1. CdI2-type HfS2, [1-100], [0001] shear strain component = +3.38%: PET-MAD-S 1.6+D3(BJ) (machine-learned potential) energy relative to the unstrained cell 0.570 meV/atom, shear stress 0.228 GPa
2. HfZrW2Mo2 [Imm2, No. 44], (001) biaxial strain, ε = +0.75%: PBE+SOC density of states within about 0.2 eV of the Fermi level 0.502 states/eV per atom
3. SiSn [Pmma, No. 51], [010] axis strained uniaxially by -3%: r2SCAN energy relative to the unstrained cell 8.570 meV/atom, uniaxial stress, positive in tension -3.427 GPa
4. Ta3W3C4 [P3m1]: MACE-MPA-0 (machine-learned potential) lowest optical phonon at the zone centre (negative if imaginary) 21.29 cm⁻¹